DFT results

HfZrO4 (Pc), C on O's site next to N on O's site, polar orthorhombic phase, Hf and Zr in alternate (001) planes, charge -1, on the O site with 2 Hf at 2.12 to 2.24 Å and 2 Zr at 2.15 to 2.26 Å and the O site with 2 Zr at 2.04 to 2.16 Å and 1 Hf at 2.13 Å by DFT-r2SCAN (remark: such values missed their lab check) => initial-state O 1s core-level binding-energy shift relative to the perfect crystal (single atom 2.5 Å from the defect center, lower value of the 2 inequivalent sites at that distance) -0.28 eV, initial-state ΔE_B(O 1s) w.r.t. perfect crystal (one atom at r = 2.5 Å from defect center, higher-valued of 2 site types at this r) -0.22 eV, initial-state shift in O 1s core-electron binding energy (ΔCEBE) from its perfect-crystal value, for a single atom 2.6 Å from the defect center -0.33 eV, initial-state shift in O 1s core-electron binding energy (ΔCEBE) from its perfect-crystal value, for a single atom 3.1 Å from the defect center -0.24 eV, initial-state O 1s core-level binding-energy shift relative to the perfect crystal (single atom 3.3 Å from the defect center, lower value of the 2 inequivalent sites at that distance) -0.18 eV, initial-state ΔE_B(O 1s) w.r.t. perfect crystal (one atom at r = 3.3 Å from defect center, higher-valued of 2 site types at this r) 0.07 eV
α-quartz SiO2 (P3221), C on Si's site next to interstitial K, charge +1 by DFT-r2SCAN (remark: such values missed their lab check) => initial-state E_B(defective) − E_B(pristine) for O 1s, averaged over 2 atoms 1.3 Å from the defect center 1.56 eV, initial-state shift in O 1s core-electron binding energy (ΔCEBE) from its perfect-crystal value, for a single atom 2.4 Å from the defect center 1.39 eV, initial-state shift in O 1s core-electron binding energy (ΔCEBE) from its perfect-crystal value, for a single atom 2.6 Å from the defect center 1.35 eV, initial-state shift in Si 2p core-electron binding energy (ΔCEBE) from its perfect-crystal value, for a single atom 2.6 Å from the defect center 1.38 eV, initial-state shift in Si 2p core-electron binding energy (ΔCEBE) from its perfect-crystal value, for a single atom 2.8 Å from the defect center 1.20 eV, initial-state shift in O 1s core-electron binding energy (ΔCEBE) from its perfect-crystal value, for a single atom 3.0 Å from the defect center 1.25 eV
monoclinic hafnium oxide (P21/c), Sn_Hf-F_i associate, in the q = -3 charge state by DFT-r2SCAN (remark: such values missed their lab check) => initial-state O 1s core-level binding-energy shift relative to the perfect crystal (single atom 3.3 Å from the defect center, lower value of the 2 inequivalent sites at that distance) -0.99 eV, initial-state ΔE_B(O 1s) w.r.t. perfect crystal (one atom at r = 3.3 Å from defect center, higher-valued of 2 site types at this r) -0.64 eV, initial-state shift in O 1s core-electron binding energy (ΔCEBE) from its perfect-crystal value, for a single atom 3.4 Å from the defect center -0.81 eV, initial-state shift in O 1s core-electron binding energy (ΔCEBE) from its perfect-crystal value, for a single atom 3.6 Å from the defect center -0.75 eV, initial-state shift in O 1s core-electron binding energy (ΔCEBE) from its perfect-crystal value, for a single atom 3.7 Å from the defect center -0.89 eV, initial-state shift in O 1s core-electron binding energy (ΔCEBE) from its perfect-crystal value, for a single atom 3.9 Å from the defect center -0.71 eV
alpha-Al2O3 (R-3c), Ta on Al's site, charge +2 by DFT-r2SCAN (remark: such values missed their lab check) => initial-state E_B(defective) − E_B(pristine) for O 1s, averaged over 3 atoms 1.9 Å from the defect center 2.06 eV, initial-state E_B(defective) − E_B(pristine) for O 1s, averaged over 3 atoms 2.0 Å from the defect center 1.66 eV, initial-state E_B(defective) − E_B(pristine) for O 1s, averaged over 3 atoms 3.2 Å from the defect center 0.87 eV